Simulation summary

With r2SCAN meta-GGA, we obtain for TiNb<sub>12</sub>Al<sub>3</sub> in No. 47 a Ti 3d electron count per atom (filled states) of 2.7, a barycentre of the filled part of the Ti 3d band referenced to the Fermi energy of -1.27 eV, a Nb 4d electron count per atom (filled states) of 4.3, a barycentre of the filled part of the Nb 4d band referenced to the Fermi energy of -1.79 eV, an Al 3p electron count per atom (filled states) of 2.2 and a barycentre of the filled part of the Al 3p band referenced to the Fermi energy of -2.43 eV.